First-principles data

hexagonal nickel antimonide [P6_3/mmc], in the NiAs lattice / PBEsol / Debye temperature from elastic constants: 397.2 K
tetragonal intermetallic TiAlRu2 [P4/mmm] / PBEsol / Debye temperature from elastic constants: 491.3 K
TiHfCN [P3m1] / r2SCAN / Debye temperature from elastic constants: 589.5 K
CuAu-ordered Ga0.5Al0.5N / PBEsol / Debye temperature from elastic constants: 722.6 K
rock-salt scandium monoselenide / PBEsol / Debye temperature from elastic constants: 355.2 K
YGaN2 [P-4m2] / PBEsol / Debye temperature from elastic constants: 341.7 K
ScGaAlN3 [P3m1] / PBEsol / Debye temperature from elastic constants: 807.1 K
hexagonal tantalum diboride / PBE / Debye temperature from elastic constants: 642.8 K; vs lab value: Debye temperature = 452 K (calorimetric, low temperature, acoustic modes only convention, low-temperature heat capacity)
FeSeS [P2/m], 1 + 1 superlattice / PET-OMat-S (machine-learned potential) / Debye temperature from elastic constants: 540.9 K
PtCuAl [P3m1] / r2SCAN / Debye temperature from elastic constants: 311.2 K
hexagonal lanthanum lutetium oxide [P-6m2] / PBEsol / Debye temperature from elastic constants: 314.0 K
TiSiC2 [P-4m2] / PBEsol / Debye temperature from elastic constants: 592.7 K